First-principles data

Formula  Space group  Theory  Magnetization M [μB/atom]
LuNi4As  Cmmm  DFT (r2SCAN)  0.00
CsI5  Cmcm  r2SCAN+rVV10  0.00